pristine tungsten (110) substrate, surface W atom (bonded to H and 10 W, and to C of the adsorbate; level with the adsorbate-free surface's top heavy atom; one of 2 alike) beside intact adsorbed C2H4, coverage 0.88 × 10¹⁴ cm⁻² | r²SCAN ΔSCF on r²SCAN+rVV10 geometries (remark: its lab check passed, but had no case like this) | W 4f7/2 core-level binding energy (CLBE, Fermi-level reference, aligned to one measured peak): 31.20 eV | W 4f7/2 core-level shift with respect to the substrate line: -0.19 eV | W 4f7/2 initial-state shift vs. the substrate line: -0.05 eV | final-state term of ΔE_B(W 4f7/2) relative to the substrate peak: -0.14 eV
pristine Mo(110) slab, band of the symmetric Mo-O stretch of O bonded to C and two Mo (mixed with the skeletal bend at O bonded to C and two Mo; one mode per cell) at the reacting site after the step OMe* → H2C=O* + H* (earlier: OMe is adsorbed alone), cell area 1.1 nm² | r²SCAN+rVV10 (remark: such values missed their lab check in r2SCAN+rVV10; the product may have lower forms) | harmonic wavenumber: 482 cm⁻¹ | harmonic frequency with H replaced by D: 473 cm⁻¹
alpha-Al2O3, oxygen-lanthanum pair (O_i–La_Al), ground-state configuration in each charge state | DD-r²SCAN (remark: not checked against measurements) | (+/0) level relative to the valence band maximum: 2.37 eV | pressure coefficient of the (+1/0) transition level relative to the valence band maximum: -3 meV/GPa | ∂(E_CBM − ε(+1/0))/∂P: 53 meV/GPa
amorphous HfO2 with 2 Br substituted for each O at 0.8 per nm², from the bare surface, recoil ejection of HfBr from the surface, one trajectory at a recoil energy of 20.77 eV, collective outward-normal kick to HfBr including bridging ligands, 5 Hf-O and 1 Br-Hf surface bonds, Hf 1.65 Å below the highest atom, 1.19 nm² cell, 0 K, departing species defined as the kicked atoms and any ligands hanging on them, excluding any that split off | r²SCAN molecular dynamics (remark: a learned potential made the glass) | Δz of the departing fragment at 119.21 fs: 3.53 Å | Δz of the departing fragment at 145.34 fs: 4.02 Å | Δz of the departing fragment at 172.34 fs: 4.52 Å | Δz of the departing fragment at 205.34 fs: 5.00 Å | Δz of the departing fragment at 249.28 fs: 5.51 Å | Δz of the departing fragment at 291.28 fs: 6.03 Å
wurtzite GaN [P63mc], Ca on Ga's site next to Mn on Ga's site, net spin 3 μB at charge 0 and 4 μB at charge -1 | hybrid DFT (HSE06) (remark: such values missed their lab check) | FWHM at 0 K of the luminescence from electron capture by a centre of charge 0: 0.52 eV | PL FWHM (0 K, hole capture, initial charge -1): 0.43 eV
pristine CoSi2(111) terminated by a complete Si–Co–Si triple layer, surface Co atom (bonded to 7 Si, and to Ru of the adsorbate; 0.7 Å below the adsorbate-free surface's top heavy atom) beside intact adsorbed RuO4, coverage 0.91 × 10¹⁴ cm⁻² | PBEsol ΔSCF on r²SCAN+rVV10 geometries (remark: its lab check passed, but had no case like this; partly dissociated, with a bond stretched by over 18%; may be in another magnetic state; its calibration, in a metal, may not carry over; at best metastable, as a reacted form is lower; a bond of the surface opens) | Co 2p3/2 core-level binding energy (CLBE, Fermi-level reference, aligned to one measured peak): 778.45 eV
(2×1)-reconstructed silicon (100) surface with one chlorine atom bonded to each dimer atom, one impact of a neutral 75 eV Ar atom, impact along the surface normal, aimed at 0.1 Å from the centre of the broadest gap between the top-lying atoms, b = 1.90 Å relative to Si 1.2 Å below the top and b = 0.15 Å relative to Si 2.5 Å below the top, slab at 0 K, depths from the host's highest atom, sign negative above it | r²SCAN molecular dynamics (remark: one trajectory, not a mean) | E_kin of the slab at 21.3 fs: 0.14 eV | E_kin of the slab at 24.7 fs: 0.17 eV | E_kin of the slab at 33.9 fs: 21.74 eV | E_kin of the slab at 44.3 fs: 63.69 eV | E_kin of the slab at 187.4 fs: 5.20 eV | E_kin of the slab at 355.4 fs: 3.33 eV
SnSSe/SnSe2 van der Waals bilayer midway between AbC AbC and AbC BcA stacking, upper SnSSe layer with Se facing SnSe2, S facing vacuum and Sn in between, sites labeled bottom to top, uppercase for anions and lowercase for cations, strained to the same lattice parameter | DFT-LDA (remark: not checked against measurements) | E − E(AbC AbC): 38.89 meV per unit cell | vertical distance between the nearest atomic planes of adjacent layers: 3.019 Å | dipole potential step (upper vacuum relative to lower vacuum): -292.3 mV
thermal ALD cycle Ti(CH3)Cl3 → purge → H2 → purge → NH3 → purge for TiN on the N/Ti-terminated (100) surface of TiN, doses: 10 Pa for 2 s then 100 Pa for 10 s then 100 Pa for 10 s, with 5 s purges | a mean-field microkinetic model on r²SCAN+rVV10//rev-vdW-DF2 (worse than guessing on published processes) (remark: this model missed its lab check; the model lacks some of a nitride's states, so a lack of growth may be false; growth from the precursor alone may be false; the model has no sink for the precursor's carbon, so any that stays limits growth; no growth of TiN; that may be false, as this functional puts deposition too far uphill) | net N loading per cycle at T = 100 °C: 0.00 atoms/nm² | net Ti loading per cycle at T = 100 °C: 0.00 atoms/nm² | net N loading per cycle at T = 200 °C: 0.00 atoms/nm² | net Ti loading per cycle at T = 200 °C: 0.00 atoms/nm² | net N loading per cycle at T = 300 °C: 0.00 atoms/nm² | net Ti loading per cycle at T = 300 °C: 0.00 atoms/nm²
amorphous In-Ga-Zn-O (In:Ga:Zn = 2:3:1), O atom (bonded to 1 In and 2 Ga at 1.82 to 2.38 Å), defect-free quenched configuration #4 | LAK on r²SCAN geometries (remark: such values missed their lab check; a learned potential made the glass) | electric quadrupole coupling constant C_Q of the O-17 nucleus: 5.02 MHz
NbSi2 [P6222, no. 180], iron diffusion by exchange with a vacancy, on the Nb sublattice, in a pair with one Nb vacancy | RPBE on r²SCAN geometries (remark: the same calculation in r2SCAN missed its lab check; an upper bound) | activation energy of diffusion at a fixed vacancy concentration: 4.33 eV
Ni(tmeda)(C2H5)Cl adsorbed on Ni(111), tmeda: tetramethylethylenediamine | rev-vdW-DF2 (remark: some starts fell apart, so it may be short-lived) | q_Bader(ads): -0.22 e | work function change upon adsorption at one adsorbate per 1.32 nm²: -1.62 eV | highest harmonic vibrational frequency of the adsorbate: 3039 cm⁻¹
β-Si3N4, silicon-hafnium pair (Si_N–Hf_Si), charge 0, spin 1/2, on the N site with 3 Si at a mean 1.74 Å, about C1 symmetry, nucleus: N with 3 Si at 1.71 to 1.72 Å, 3.87 Å from the atom with the most spin | hybrid DFT (HSE06) | ¹⁴N HFC principal value A_ii (lowest in magnitude): 11.5 MHz | principal component of A(¹⁴N) with the second-largest magnitude: 11.7 MHz | ¹⁴N hyperfine A-tensor eigenvalue with the largest absolute value: 15.2 MHz | core-polarization contribution to the ¹⁴N isotropic hyperfine coupling constant: -0.86 MHz
amorphous In-Zn mixed oxide with a molar In-to-Zn ratio of 1:3, O atom (bonded to 1 In and 3 Zn; to 2 In and 2 Zn without the defect; 2.64 Å from the defect) at an O vacancy (charge 0; the missing O was bonded to 4 Zn; nearest metals Zn at 1.2 Å, Zn at 1.5 Å, Zn at 2.6 Å, Zn at 3.0 Å and Zn at 3.0 Å) | HSE06 on r²SCAN geometries (remark: such values missed their lab check; a learned potential made the glass; it may ionize in a larger cell; includes a lasting rearrangement of the glass) | electric quadrupole coupling constant C_Q of the O-17 nucleus: -2.19 MHz
α-cristobalite SiO2(101) with 4.9 NH2 per nm², etch step (*O)2Si(OH)2 + H2O(g) → (*O)Si(OH)3 + *OH (H2O breaking the Si-O back bond; once the site has reacted with 1 H2O), 1.63 nm² cell | HSE06-D3(BJ)//r²SCAN+rVV10 (remark: not checked against measurements; the surface is metastable, as it has a lower form) | adsorption energy ΔE_ads of the unreacted species (more negative = more strongly bound): -0.50 eV | reaction energy from separated reactants to product: 0.14 eV | ΔE_rxn (separated reactants → product, best site found): -0.23 eV
bare (10-10)-oriented AlN surface, ordered monolayer of the carboxylic acid C12H22O2 (R-COOH → RCOO* + H*, R = undec-10-enyl, H* on a surface anion), areal density 3.24 nm⁻², 1-molecule supercell | r²SCAN+rVV10 on rev-vdW-DF2 geometries (remark: not checked against measurements) | energy of reaction per attached molecule starting from the unfunctionalised substrate and the gas (negative if downhill): -5.60 eV
RhSi [Pnma, no. 62], I bound to the Rh vacancy, 5 Rh and 5 Si neighbouring I, after migration of one Si from its own sublattice to that of Rh, energy to create the vacancy included, I supplied by I2 gas, Rh removed to a pure Rh reservoir | DFT (r2SCAN) (remark: not checked against measurements) | energy of solution ΔE_sol (ZPE not included): 6.20 eV | heat of solution with zero-point correction: 6.22 eV
a regular C-O bond near the interface of SiO2 on 4H-SiC(1-100), 0.4 Å into the amorphous SiO2 from interface 1, total charge 0, reaction: C-O + HF → C-F + H-O | r²SCAN+rVV10 + transition-state theory with a kT/h prefactor (remark: one path at one site in one model; may include a change elsewhere in the stack; not checked against measurements) | log₁₀ of the forward reaction rate (s⁻¹) including zero-point energy at 125 °C: -10.6 | log₁₀ of the forward reaction rate (s⁻¹) including zero-point energy at 400 °C: -0.8 | log10 of the reverse-reaction rate per second with zero-point vibrational energy correction, 125 °C: 3.8 | log10 of the reverse-reaction rate per second with zero-point vibrational energy correction, 400 °C: 7.7
amorphous In-Zn mixed oxide with a molar In-to-Zn ratio of 5:1, O atom (bonded to 2 In and 1 Zn; 2.78 Å from the defect) at an O vacancy holding one H (charge -1; as H on metal; the missing O was bonded to 3 In; nearest metals In at 1.9 Å, In at 2.0 Å, In at 3.4 Å, In at 3.5 Å and Zn at 3.5 Å) | HSE06 on r²SCAN geometries (remark: such values missed their lab check; a learned potential made the glass; it may ionize in a larger cell; metals trap two of the electrons, and in HSE06 such forms are almost never as stable as charge +1) | electric quadrupole coupling constant C_Q of the O-17 nucleus: 4.69 MHz
amorphous Ga-Zn mixed oxide with a molar Ga-to-Zn ratio of 2:1, O atom (bonded to 2 Ga and 1 Zn; 3.16 Å from the defect) at an O vacancy holding two H (charge +2; as one H on metal and a hydroxyl; the missing O was bonded to 2 Ga and 2 Zn; nearest metals Ga at 1.9 Å, Zn at 1.9 Å, Ga at 2.4 Å, Zn at 2.5 Å and Zn at 3.3 Å) | LAK on r²SCAN geometries (remark: such values missed their lab check; a learned potential made the glass) | electric quadrupole coupling constant C_Q of the O-17 nucleus: 4.85 MHz
Re [P63/mmc, no. 194], self-supporting film (orientation (10-11), thickness 1.9 nm), 18 atomic planes, top and bottom Re-terminated and truncated 0.35 Å above the next plane, [11-2-3] transport at 300 K | PBEsol on rescaled r²SCAN geometries (remark: not checked against measurements) | conductance per unit width in the ballistic limit (Fermi energy shifted by -0.2 eV): 18.8 G₀/nm | conductance per unit width in the ballistic limit (Fermi energy shifted by -0.1 eV): 18.9 G₀/nm | conductance per unit width in the ballistic limit (Fermi energy shifted by +0.1 eV): 16.5 G₀/nm | conductance per unit width in the ballistic limit (Fermi energy shifted by +0.2 eV): 17.3 G₀/nm
SiF2(OH)(CH3) + H3PO4 → CH4 + SiF2(OH)(OP(O)(OH)2) in aqueous solution, solutes in molecular (undissociated) form, 1 M in pure water, implicit solvation only | ωB97M-V/C-PCM//B3LYP-D4 (remark: checked against only a few measurements) | G(products) − G(reactants) at 25 °C: -74.2 kJ mol⁻¹
O vacancy with 2 N in place of 2 O beside it near the interface of orthorhombic Hf0.5Zr0.5O2(100) on amorphous SiO2, within orthorhombic-phase Hf0.5Zr0.5O2 at a distance of 0.7 Å from interface 1 | DFT (r2SCAN) (remark: one site in one model; a lower state of another sort isn't counted; involves a charge at which two N have bonded as N2 or its anion; the defect moves or rebonds away from this site; includes a wider rearrangement of the stack; not checked against measurements) | passivation reaction energy (negative if exothermic) exchanging atoms with N2 molecules and O2 molecules (Fermi level at mid-gap of orthorhombic Hf0.5Zr0.5O2): 6.68 eV
initially bare Ru(10-10), after adsorbing 17.4 S per nm², reaction S(g) → S(surface), 0.92 nm² cell | rev-vdW-DF2//r²SCAN+rVV10 (remark: r2SCAN+rVV10 missed its lab check; a rebuilt layer, which a real surface needn't reach; r2SCAN+rVV10's magnetism here may be an artefact) | mean ΔE_rxn from zero up to this coverage: -4.45 eV
ZnGaInO4 [P2/m, no. 10], silicon-lithium pair (Si_Ga–Li_Zn), cation-ordered structure, total magnetic moment 1 μB for q = +1 and 0 μB for q = 0 | hybrid DFT (HSE06) (remark: such energies were too low in their lab check) | vertical transition energy for radiative electron capture, initial charge state +1: 1.18 eV | vertical photoionisation energy for hole release from charge state +1: 1.84 eV
O* on Al/Ru-terminated RuAl(110), adsorbate density 10.5 O nm⁻² (8/cell), lowest-energy position of the weakest-bound atom, remaining adsorbates on the surface | rev-vdW-DF2 | height of O relative to the top atomic plane of the clean surface: 1.05 Å | r(O–nearest Al): 1.79 Å | r(O–nearest Ru): 2.05 Å | distance d_O–O to the nearest neighbouring O of the overlayer: 2.89 Å | atoms-in-molecules (AIM) charge of oxygen: -1.10 e
Ti3SiC2 [P63/mmc, no. 194], O_i diffusion, resting state: O_C + kicked-out C | r²SCAN+rVV10 on rescaled r²SCAN geometries (remark: not checked against measurements; the lowest interstitial has a host atom off its site, which may take a high barrier to reach; reaching this path from the most stable site may cost more) | activation barrier for 3D migration neglecting zero-point vibrational energy: 5.29 eV | 3D diffusion barrier with r2SCAN zero-point correction: 5.29 eV
amorphous In-Ga-Zn-O (In:Ga:Zn = 3:2:1), Ga atom (neighbours O at 1.80, 1.88 and 2.01 Å; H at 1.57 Å; nearest metal In at 3.18 Å; 1.57 Å from the defect) at an O vacancy holding one H (charge -1; as H on metal; the missing O was bonded to 1 In, 1 Ga and 2 Zn; nearest metals Ga at 1.8 Å, Zn at 2.1 Å, In at 2.4 Å, Zn at 2.7 Å and Ga at 3.2 Å) | LAK on r²SCAN geometries (remark: such values missed their lab check; a learned potential made the glass; it may ionize in a larger cell; metals trap two of the electrons, and in HSE06 such forms are almost never as stable as charge +1; the sign means little, as η is near 1) | C_Q(⁷¹Ga): -26.5 MHz | quadrupolar asymmetry: 0.94
the aqueous conversion of [Sr(C4H5O6)(H2O)7]⁺ (dodecahedral, singlet, ligand bound by 1 carboxyl O, protonated at alcohol O ×2 and carboxyl O) to [Sr(C4H5O6)(H2O)5]⁺ (dodecahedral, singlet, ligand bound by 2 alcohol OH and 1 carboxyl O, protonated at carboxyl O and coordinated alcohol O ×2), balanced by liquid water; ligand, in any protonation state: L-tartrate | LC-ωPBE-D3(BJ)/SMD//B3LYP-D4 with no outer waters (remark: not checked against measurements) | standard Gibbs energy change (ΔG°, 25 °C): -1.6 kJ mol⁻¹
amorphous In-Zn mixed oxide with a molar In-to-Zn ratio of 1:5, O atom (bonded to 4 Zn; 3.81 Å from the defect) at an O vacancy holding two H (charge 0; as two H on metals; the missing O was bonded to 2 In and 2 Zn; nearest metals Zn at 1.9 Å, In at 2.2 Å, In at 2.5 Å, Zn at 2.7 Å and Zn at 3.6 Å) | DFT (r2SCAN) (remark: such values missed their lab check; a learned potential made the glass) | electric quadrupole coupling constant C_Q of the O-17 nucleus: 2.63 MHz | quadrupolar asymmetry: 0.13
gallium substituting for hafnium near the interface of amorphous HfO2 on amorphous InGaZn4O7, layer: amorphous HfO2, distance from interface 2: 2.1 Å, bonded atoms: 8 O | TASK (remark: one site in one model; shallow levels aren't counted) | energetically favored charge state with the Fermi level at the top of the valence band of amorphous InGaZn4O7: 2 e | stable charge state at the CBM of amorphous InGaZn4O7: -1 e
4H-SiC [P63mc], Sc on Si's site next to vanadium (V, which isn't a vacancy) on Si's site, on the quasi-cubic site of Si and the quasi-cubic site of Si, net spin 0 μB at charge 0 and 1 μB at charge -1, in a metastable form at charge 0 | DFT (r2SCAN) (remark: such barriers missed their lab check, and real ones can be far lower) | classical barrier for electron capture at charge state 0 (configuration-coordinate diagram): 0.57 eV | E_b (Marcus), electron capture, q = 0: 0.54 eV | classical h⁺ capture barrier (CCD curve crossing, q_initial = -1): 1.15 eV | Marcus activation energy for hole capture by the defect in charge state -1: 1.06 eV